Calculations on Al2CuNi2 (#139) with revPBE (remark: doubtful: it includes the strain energy of another functional's geometry) yield a formation enthalpy of -0.4 eV atom⁻¹.

With DFT (r2SCAN), we obtain for Si2Sn (#119) (remark: doubtful: it includes the strain energy of another functional's geometry) a formation enthalpy of 0.1 eV atom⁻¹.

With PBE+U, we obtain for CaMn5O15Sr4 (#10) a formation enthalpy of -2.5 eV atom⁻¹.

With DFT (PBEsol), we obtain for AgAlO2 (#156) a formation enthalpy of -1.6 eV atom⁻¹.

Calculations on Al2HfO6Pb (#155) with DFT (PBE) (remark: doubtful: it includes the strain energy of another functional's geometry) yield a formation enthalpy of -2.6 eV atom⁻¹.

Calculations on BrClK2 (#166) with PBEsol+D3(BJ) yield a formation enthalpy of -2.1 eV atom⁻¹.

Calculations on Heusler CuNi2Sb with PET-OMat-S (machine-learned potential) yield a formation enthalpy of -0.1 eV atom⁻¹.

Calculations on Au2NiPdSn4 (#164) with DFT (PBEsol) yield a formation enthalpy of -0.3 eV atom⁻¹.